DFT results

r2SCAN+rVV10 predicts that a free-standing (010) film of 6 cation layers cut from polar orthorhombic (Pca21) HfO2 (polar axis c, with 2 × (O replaced by NH) on each face per 26 Å² cell) (remark: not checked against measurements) has a fraction of the bulk polar displacement present at the slab centre, along the bulk polar direction of 90 %, an absolute in-plane polar displacement of the cations with respect to the anions at mid-film of 0.258 Å and a magnitude of the relative cation–anion displacement along the surface normal in the middle of the slab of 0.000 Å.